First-principles data

Formula	System	Method	Remark	Modification-induced vacuum level shift, measured against the potential deep inside the slab [eV]
Si(110):H with one H on every top-layer Si atom, after uptake of 2.4 HCl per nm²	1.25 nm² surface cell	RPBE//r2SCAN+rVV10	a rebuilt layer, which a real surface needn't reach; r2SCAN+rVV10 missed its lab check on level shifts	0.33
restructured a-Si$_3$N$_4$ with NH$_2$ and NH groups after substituting Br for 1.7 NH$_2$ groups per nm²	1.16 nm² surface cell	r2SCAN+rVV10	one patch of a glass that a learned potential made	0.62
initially bare a-HfO$_2$ with 5.0 HCl adsorbed per nm²	1.20 nm² surface cell	rev-vdW-DF2//r2SCAN+rVV10	a rebuilt layer, which a real surface needn't reach; one patch of a glass that a learned potential made	0.28
AlN(10-10), with one OH on each top Al and one H on each top N, after adsorbing 2.2 HCl per nm²	0.93 nm² surface cell	r2SCAN+rVV10	a rebuilt layer, which a real surface needn't reach; the starting surface has a lower form	1.54